Formula  Space group  System  Functional  Average nearest-neighbor outward relaxation at the defect site [angstrom]  Largest host-atom relaxation distance [angstrom]
Ge2SiN4  I-42d  neutral N vacancy, 28-atom cell  PBEsol  -0.080  0.135
Al2AuInP4  Pmm2, #25  neutral P vacancy (V_P) (next to 2 Al and 2 Au), 32-atom cell  PBEsol  0.594  0.716
AlNb2  P63/mmc  neutral Al-on-Nb antisite (11-fold site), 36-atom cell  PBEsol  -0.028  0.044
Pt2SSe3  P3m1  neutral S vacancy, 24-atom cell  PBE+D3(BJ)  0.044  0.162
anatase hafnium(IV) oxide  -  neutral Hf vacancy (V_Hf), 30-atom cell  PBE  0.210  0.271
tetragonal WSi2  I4/mmm  neutral Si-on-W antisite, 27-atom cell  LDA  0.029  0.046
ZnCd6S7  R3, #146  neutral Cd vacancy (V_Cd) (site 2 of 2), 28-atom cell  PBEsol  -0.123  0.182
Ga4In2P5As  Pm, #6  neutral P vacancy (V_P) (site 5 of 5), 24-atom cell  PBEsol  -0.146  0.394
Ti5CN4  R-3m, #166  neutral N vacancy (V_N) (site 2 of 2), 40-atom cell  PBE  0.068  0.068
NiCoSi  F-43m, #216  neutral Ni vacancy (V_Ni), 24-atom cell  PBE  -0.353  0.725
ordered Ge0.375Si0.625  P3m1, #156  neutral Si vacancy (V_Si) (site 3 of 5), 32-atom cell  PBEsol  -0.124  0.290
Ag3Cu5O4  P2/m  neutral Ag vacancy (site 2 of 3), 24-atom cell  PBE  -0.182  0.184